When the gas-phase insertion Si(CH3)3(N(CH3)2) + SiF2 → CH3N(CH3)Si(CH3)2SiF2CH3 is calculated with transition-state theory with Eckart tunneling on PBE0-D3(BJ)//ωB97X-D3(BJ) (remark: the same calculation in ωB97M-V missed its lab check on rates; may be far slower at low pressure), the decadic logarithm of the reaction rate constant in cm³ per molecule per second at 100 °C in the high-pressure limit is -29.9, the decadic logarithm of the reaction rate constant in cm³ per molecule per second at 200 °C in the high-pressure limit is -27.0, the decadic logarithm of the reaction rate constant in cm³ per molecule per second at 300 °C in the high-pressure limit is -25.0 and the decadic logarithm of the reaction rate constant in cm³ per molecule per second at 400 °C in the high-pressure limit is -23.7. We ran r2SCAN on Cr substituting for Al (Cr_Al) in w-aluminium nitride (lowest formation energy configuration for each q) (remark: not checked against measurements) and found that its algebraically smallest eigenvalue of Pij, the elastic dipole tensor, in the +1 charge state with EF at the valence-band edge (positive if the crystal expands) is -1.7 eV, its elastic dipole P_mid (intermediate eigenvalue, positive for outward expansion of the crystal), charge +1, EF = VBM is -1.7 eV and its P1 in the +1 charge state for EF = Ev (elastic dipole principal values ordered P1 ≥ P2 ≥ P3, positive for dilatation of the crystal) is 6.0 eV. We ran harmonic transition-state theory on RPBE//rev-vdW-DF2 on loss of one O atom from adsorbed CH3CCHC(CH2)O to the surface, forming CH3CCHCCH2* and O*, on Al-terminated CuAl2(001) (θ phase) and found that its log10 of the forward rate constant in s⁻¹ at 200 °C is 3.8, its log10 of the forward rate constant in s⁻¹ at 300 °C is 5.6, its log10 of the forward rate constant in s⁻¹ at 400 °C is 6.9 and its log10 of the reverse rate constant in s⁻¹ at 300 °C, per site at unit coverages is -7.4. When wurtzite AlN alloyed with Ga and Lu at 8.33% and 8.33% of the cation sites, respectively (σ = 0, single SQS configuration, Al40Ga4Lu4N48) is calculated with r2SCAN (remark: the same calculation in r2SCAN+rVV10 missed its lab check), the electronic dielectric constant in the basal plane is 4.51 and the electronic contribution-only relative permittivity ε∞,33, 3 ∥ c is 4.67. We ran r2SCAN+rVV10 on the band of the bend of OH bonded to two Zr (the higher in wavenumber of 2 such; 4 modes per cell) at the reacting site before the step O-H* + MoO2Cl2 → O-MoO2Cl* + HCl on hydroxylated monoclinic ZrO2(-111), with 4.5 bridging OH per nm² (1.3 nm² cell) (remark: not checked against measurements) and found that its IR band intensity per simulation cell (electric field along the surface normal) is 37 km/mol. When a Si self-interstitial (Si_i) in zinc-blende Si0.5Ge0.5 (an ordered alloy, charge -1, spin 1/2, about C1 symmetry, nucleus: Si with 4 Si at 2.35 to 2.46 Å and 1 Ge at 2.53 Å, part of the defect, 2.53 Å from the atom with the most spin) is calculated with PBEsol on HSE06 geometries (remark: the state is in doubt; probably depends on the cell's size), the spin-up minus spin-down electron count in the atom's Voronoi cell is 0.031 electrons. When the O atom (of those within 4 Å) whose 1s level changes most at interstitial H (charge -1) in non-crystalline InGaZnO4 formed by cooling at 270 kelvin per picosecond is calculated with r2SCAN (remark: such values missed their lab check; a learned potential made the glass; some sites aren't minima in HSE06; some sites include a lasting rearrangement of the glass; most sites probably have a lower form), the ¹⁷O C_Q magnitude (mean of the 3 sites with 1 In and 2 Ga neighbors) is 5.37 MHz, the size of the quadrupole coupling C_Q of ¹⁷O (mean over the 4 sites where it's bonded to 1 In, 1 Ga and 1 Zn) is 5.67 MHz and the size of the quadrupole coupling C_Q of ¹⁷O (mean over the 4 sites where it's bonded to 1 In, 1 Ga and 2 Zn) is 2.68 MHz. We ran ωB97M-V//ωB97X-D3(BJ) on the gas-phase dissociative electron attachment e⁻ + AsH2Et → AsHEt + H⁻ (remark: not checked against measurements) and found that its minimum energy thermochemically required for the reaction at 0 K is 2.32 eV. We ran HSE06-D3//r2SCAN+rVV10 on BF3 adsorbate on hydroxylated hexagonal wurtzite ZnO(10-10) with surface densities of 3.0 nm⁻² terminal OH, 3.0 nm⁻² bridging OH and 3.0 nm⁻² H2O (molecular adsorbate, areal density 0.75 nm⁻²) (remark: not checked against measurements) and found that its adsorption energy, negative when adsorption is favourable is -1.53 eV. When oxygen-deficient antipolar Pbca ZrO2 with cation fractions of 12.5% La and 6.25% Si compensated by vacancies at 3.12% of the oxygen positions (σ = 0, single SQS configuration, Zr26La4Si2O62) is calculated with r2SCAN+rVV10 (remark: not checked against measurements; the polar phase is strongly distorted), the ΔE vs. Pca2_1 is -6.4 meV per formula unit. When the gas-phase dissociative electron attachment e⁻ + TaF5(OMe2) → TaF4(OMe2) + F⁻ is calculated with PBE0-D3(BJ)//ωB97X-D3(BJ) (remark: not checked against measurements), the minimum energy thermochemically required for the reaction at 0 K is 2.94 eV. We ran r2SCAN+rVV10 on scandium-doped wurtzite AlN (33.3% of cation sites) ((0001)-oriented film at -2% biaxial strain, single Al32Sc16N48 special quasirandom structure, lowest unconstrained polarization-switching path found for 48 formula units) and found that its V‡ per cation site is 23.10 Å^3, its axial ratio c/a of the saddle-point configuration is 1.634 and its calculated electronic band gap (at the transition state) is 3.74 eV. When the reaction Al(Cp)* → Al* + (Cp)* on Al-terminated RuAl(100) is calculated with optB88-vdW//rev-vdW-DF2 (remark: this method puts whole depositions too far uphill), the ΔE of reaction with adsorbates at infinite separation is -0.34 eV. We ran harmonic transition-state theory on r2SCAN+rVV10//rev-vdW-DF2 on the reaction MoCl5* → MoCl4* + Cl* on Si-terminated Mo3Si(110) (remark: the same calculation in rev-vdW-DF2 missed its lab check on barriers; the saddle has no imaginary mode on a rigid slab; it probably has a faster way to split) and found that its log10 of the forward rate constant in s⁻¹ at 200 °C is 9.1, its log10 of the forward rate constant in s⁻¹ at 300 °C is 9.7, its log10 of the forward rate constant in s⁻¹ at 400 °C is 10.2, its log10 of the reverse rate constant in s⁻¹ at 300 °C, per site at unit coverages is 7.5 and its base-10 logarithm of the reactive sticking coefficient at 300 °C is 0.0. When V_ZrV_Si in ZrSi2 (zirconium disilicide) (space group Cmcm) is calculated with r2SCAN + transition-state theory with r2SCAN vibrations (remark: this method missed its lab check on diffusion in compounds; a lower path may exist), the lg D of the migrating defect in the [001] direction (c axis), D in cm² s⁻¹, 300 °C is -21.2. We ran transition-state theory on r2SCAN+rVV10 on the etch step (*O)3Si(OH) + HF(g) + HF(g) → (*O)3SiF + HF(g) + H2O(g) (HF replacing OH, with a second HF as the proton's relay) on amorphous SiO2 surface bearing 4.1 OH per square nanometre (Si site with initial Si–O bond lengths of 1.60, 1.63, 1.64 and 1.64 Å, cell area 1.45 nm²) (remark: this method missed its lab check on barriers; one patch of a glass that a learned potential made; one site of one small amorphous model; the products lie above the transition state; the surface is metastable, as it has a lower form) and found that its log10 of the kinetic constant in s⁻¹ for the adsorbed molecule passing over the barrier at 25 °C is 1.1, its log10 of the kinetic constant in s⁻¹ for the adsorbed molecule passing over the barrier at 250 °C is 5.3 and its log10 of the kinetic constant in s⁻¹ for the adsorbed molecule passing over the barrier at 600 °C is 7.6. We ran LC-ωPBE-D3(BJ)/SMD//B3LYP-D4 on the aqueous cleavage of the Si-N bond of Si(NH2)3-NHSi(OH)3 (a cluster model of silicon nitride) by HF (3 further explicit waters, etchant at 1 mol/L, associative path) (remark: this method missed its lab check) and found that its ΔG(separated reactants → adduct IM3) at 25 °C is -16.4 kJ/mol, its free energy of the Si–N bond-breaking transition state TS4 relative to the isolated reactants at 25 °C is -9.7 kJ/mol and its free energy of the product complex with respect to the isolated reactants at 25 °C is -92.3 kJ/mol. We ran LAK on r2SCAN geometries on an O atom (bonded to 2 In and 2 Ga at 1.96 to 2.33 Å) in amorphous In-Ga-Zn oxide (In:Ga:Zn = 1:3:2) (defect-free, quenched sample 1) (remark: such values missed their lab check; a learned potential made the glass) and found that its electric quadrupole coupling constant C_Q of the O-17 nucleus is 2.49 MHz. When interstitial N at the coincidence interface of Si-terminated CoSi2(111) with bcc Ta(110) (areal solute density 1/1.22 nm⁻², commensurate 5:8 surface cells, θ = 24.7°, ε(Ta) = 0.5%, -1.5%) is calculated with r2SCAN (remark: this method missed its lab check; an idealized interface, with no sites tried inside the Ta; the conductor would break within itself first), the Rice-Wang change in cleavage work per impurity atom (negative when embrittling), impurity left on the CoSi2 side of the cleaved interface is 2.51 eV and the ΔW_sep (solute on the CoSi2 fracture surface) is 0.33 J/m2. We ran PBE0-D3(BJ)/SMD//B3LYP-D4 with no outer waters on the complexation equilibrium [Zn(H2O)6]²⁺ + C4H4NO2⁻ ⇌ [Zn(C4H4NO2)(H2O)5]⁺ + H2O in water (ligand, in any protonation state: succinimidate) (remark: the same calculation in ωB97M-V/SMD missed its lab check; the method's mean absolute error on like measurements is 8.8 log units) and found that its log10 of the complex formation constant at 25 °C is 10.7. We ran scalar-relativistic PBE0 on a pair of neutral Pd and I atoms in vacuum (collision: head-on, energy: CM frame, electronic state: lowest found) (remark: not checked against measurements) and found that its turning-point distance for a collision energy of 1 eV is 1.960 Å, its turning-point distance for a collision energy of 3 eV is 1.871 Å, its turning-point distance for a collision energy of 10 eV is 1.698 Å, its turning-point distance for a collision energy of 30 eV is 1.485 Å, its turning-point distance for a collision energy of 100 eV is 1.223 Å and its turning-point distance for a collision energy of 300 eV is 0.981 Å. When an N atom (bonded to 2 C, and to W of the surface) of intact adsorbed pyridine on uncovered (110) face of tungsten (θ = 0.88 nm⁻²) is calculated with r2SCAN+rVV10, the d_min(N–C) is 1.38 Å, the maximum N–C bond length is 1.41 Å, the d(N–W_surf) is 2.08 Å and the Δz above the uppermost heavy atom of the adsorbate-free surface is 2.1 Å. When the ligand transfer O* + CCl4 → O-CCl3* + Cl*, which hands Cl to a top Sn atom (originally bonded to 5 O) on bare (110) surface of rutile SnO2 (cell area 1.29 nm²) is calculated with rev-vdW-DF2//r2SCAN+rVV10 (remark: not checked against measurements; other bonds change too; sensitive to the slab's thickness), the reaction energy from the separated reactants to the product is -3.02 eV. When the gas-phase dissociative electron attachment e⁻ + C6F12O → CF3CFC(O)CF2CF3⁻ + CF3 (parent molecule: perfluoro(2-methyl-3-pentanone)) is calculated with PBE0-D3(BJ)//ωB97X-D3(BJ) (remark: not checked against measurements), the minimum energy thermochemically required for the reaction at 0 K is -0.15 eV. We ran HSE06 ΔSCF on r2SCAN+rVV10 geometries on a C atom (in C2H6ClSi; bonded to 3 H and Si; one of 2 alike) of the adsorbed product of the step N-H* + SiMe3Cl → N-SiMe2Cl* + CH4 on β-Si3N4(0001) with 6.0 NH2 and 6.0 NH per nm² (coverage 0.67 per nm²) (remark: its lab check passed, but had no case like this; the product may have lower forms) and found that its C 1s BE (vs. E_vac of the adsorbate-free surface, one-point calibration to experiment) is 288.54 eV. We ran ωB97M-V//ωB97X-D3(BJ) on gaseous Rh(SiH3) (name: (silyl)rhodium) and found that its Si(3p) character of the hole left by vertical ionisation is 37 %, its Rh(5s) character of the hole left by vertical ionisation is 34 %, its Rh(4d) character of the hole left by vertical ionisation is 18 %, its proportion of the orbital losing an electron on vertical ionization that is not described by the free atoms' occupied shells is 4 % and its RMS radius of the vertically ionized orbital is 1.8 Å. When the reaction SiH2F* → SiHF* + H* on Si/Ti-terminated C54-TiSi2(131) (axes a < b < c) is calculated with harmonic transition-state theory on r2SCAN+rVV10//rev-vdW-DF2 (remark: the same calculation in rev-vdW-DF2 missed its lab check on barriers), the log10 of the forward rate constant in s⁻¹ at 200 °C is 7.6, the log10 of the forward rate constant in s⁻¹ at 300 °C is 8.6, the log10 of the forward rate constant in s⁻¹ at 400 °C is 9.3 and the log10 of the reverse rate constant in s⁻¹ at 300 °C, per site at unit coverages is 9.2. We ran HISS on Si substituting for Hf (Si_Hf) in monoclinic hafnium dioxide (space group P21/c) (spin magnetic moments of 1 and 0 μB in charge states -1 and -2, respectively) (remark: such values missed their lab check) and found that its ΔE_rel at q = -1, initial geometry q = -2 is 1.37 eV, its Huang–Rhys factor in charge state -1, starting from the geometry of charge state -2 is 25, its 1D effective phonon energy ħΩ, charge -1, -1/-2 CCD is 49 meV, its ΔE_rel at q = -2, initial geometry q = -1 is 1.19 eV, its Huang–Rhys factor in charge state -2, starting from the geometry of charge state -1 is 24 and its 1D effective phonon energy ħΩ, charge -2, -1/-2 CCD is 45 meV. We ran r2SCAN-D4/SMD//B3LYP-D4 on the aqueous cleavage of the Si-N bond of SiCl(OH)2-NHSiH3 (a cluster model of nitride with leftover Cl) by acid hydrolysis with H3O⁺ (plus 3 explicit H2O, etchant conc. 1 M, proceeding associatively) (remark: this method missed its lab check; the change with temperature is unreliable; ωB97M-V's Si-N barriers are far below those from measured etch rates) and found that its per-bond log10 TST rate (rate in s⁻¹) for 1 M etchant at T = 80 °C is 2.9 and its per-bond log10 TST rate (rate in s⁻¹) for 1 M etchant at T = 160 °C is 2.9. When the gas-phase H-loss channel [SiH(OSiH3)]⁺ → [Si(OSiH3)]⁺ + H is calculated with ωB97M-V//ωB97X-D3(BJ) (remark: not checked against measurements), the 0 K dissociation energy is 0.85 eV. We ran r2SCAN+rVV10 on an O atom (bonded to 2 Si of the surface) of reacted N2O (split into N2 (with no bond to the surface) and O (on Si)) on bare Si(100) slab with p(2×2) dimer buckling (θ = 0.85 nm⁻²) (remark: other products may be lower) and found that its shortest adsorbate–surface O–Si distance is 1.62 Å, its maximum O–Si bond distance to the substrate is 1.68 Å and its Δz above the uppermost heavy atom of the adsorbate-free surface is -0.4 Å. We ran optB88-vdW//rev-vdW-DF2 on the reaction CNH* → NH* + C* on Ni/Si-terminated NiSi(111) (remark: not checked against measurements; the surface itself rearranges) and found that its ΔE of reaction with adsorbates at infinite separation is -0.43 eV.